First-principles data

Task: estimate the MS-PBEl result for Al<sub>2</sub>Pt<sub>2</sub>LaB [P4/mmm].
Answer: enthalpy of formation -0.73 eV atom⁻¹

As measured, P4S5 (P21) has a formation enthalpy of -72.8 kcal/mol (298 K).
Task: estimate the optB86b-vdW result for tetraphosphorus pentasulfide (P<sub>4</sub>S<sub>5</sub>) [P2<sub>1</sub>] (remark: doubtful: it includes the strain energy of another functional's geometry).
Answer: enthalpy of formation -0.24 eV atom⁻¹

Q: What does HSE06 hybrid DFT give for Ga<sub>2</sub>Sc [Cmcm]?
A: The enthalpy of formation is -0.48 eV atom⁻¹.

Task: estimate the r2SCAN meta-GGA result for Ru<sub>2</sub>LaGe<sub>2</sub> [I4/mmm].
Answer: enthalpy of formation -0.74 eV atom⁻¹

Task: estimate the r2SCAN meta-GGA result for Na2Ca2AsP [P-4m2].
Answer: enthalpy of formation -1.02 eV atom⁻¹

Q: What does LAK give for SnCuTi<sub>2</sub> [P4/mmm]?
A: The enthalpy of formation is -0.15 eV atom⁻¹.

Task: estimate the PET-OMat-S (machine-learned potential) result for LaBaSi<sub>2</sub>Ge<sub>2</sub> [P-3m1].
Answer: enthalpy of formation -0.51 eV atom⁻¹

Task: estimate the r2SCAN+SOC result for LaThN2I [P21/m].
Answer: enthalpy of formation -1.94 eV atom⁻¹